DFT results

Q: What does HSE06 + SOC give for holes in KVO2(SeO4)·3H2O in P21 (remark: The holes are so heavy that they may hop rather than move in bands, which the calculation assumes)?
A: The S at carrier concentration 1e+18 cm⁻³ and T = 300 K is 778 μV K⁻¹, the S at carrier concentration 1e+19 cm⁻³ and T = 300 K is 580 μV K⁻¹, the S at carrier concentration 1e+20 cm⁻³ and T = 300 K is 380 μV K⁻¹ and the S at carrier concentration 1e+21 cm⁻³ and T = 300 K is 176 μV K⁻¹.

Q: What does r2SCAN + SOC give for mobile electrons in beta-RhBi₂ (remark: The undoped crystal's own electrons and holes change the coefficient by 10 μV/K or more up to 10²⁰ per cm³ at 300 K, up to 10²¹ at 600 K and up to 10²¹ at 900 K, and the second set's often at heavier doping and lower temperature too. Those values, of which some even have their sign reversed, hang on the overlap, and on giving electrons and holes the same relaxation time. HSE06 gives these bands no gap)?
A: The S at carrier concentration 1e+18 cm⁻³ and T = 300 K is 4 μV K⁻¹, the S at carrier concentration 1e+19 cm⁻³ and T = 300 K is 4 μV K⁻¹, the S at carrier concentration 1e+20 cm⁻³ and T = 300 K is 0 μV K⁻¹ and the S at carrier concentration 1e+21 cm⁻³ and T = 300 K is -22 μV K⁻¹.

Q: What does HSE06 + SOC give for positive charge carriers (holes) in AgCd₂AlSe₄ in I-42m?
A: The S at carrier concentration 1e+18 cm⁻³ and T = 300 K is 539 μV K⁻¹, the S at carrier concentration 1e+19 cm⁻³ and T = 300 K is 345 μV K⁻¹, the S at carrier concentration 1e+20 cm⁻³ and T = 300 K is 180 μV K⁻¹ and the S at carrier concentration 1e+21 cm⁻³ and T = 300 K is 89 μV K⁻¹.

Task: estimate the r2SCAN + SOC result for positive charge carriers (holes) in cubic cadmium fluoride.
Answer: S at carrier concentration 1e+18 cm⁻³ and T = 300 K 802 μV K⁻¹, S at carrier concentration 1e+19 cm⁻³ and T = 300 K 604 μV K⁻¹, S at carrier concentration 1e+20 cm⁻³ and T = 300 K 406 μV K⁻¹ and S at carrier concentration 1e+21 cm⁻³ and T = 300 K 214 μV K⁻¹